Simulation summary

According to r²SCAN, InTi5 (space group Amm2) has a length of lattice vector a of 4.792 Å, a lattice constant b of 2.971 Å, a lattice constant c of 15.14 Å, a mass per unit volume of 5.456 g/cm^3, a nearest-neighbor distance averaged over all atoms of 2.873 Å and a Ti–neighbour distance averaged over the 12 closest atoms of 2.936 Å.
At the r²SCAN level, In substituting for Cd (site 1 of 4) in Cd6S5Se (space group R3) (1 in 12) shows a length of lattice vector a of 7.293 Å, a lattice constant c of 20.60 Å, an average nearest-neighbor distance at the 4-coordinate dopant site of 2.590 Å and a relative variation of the volume per atom of 1.569 %.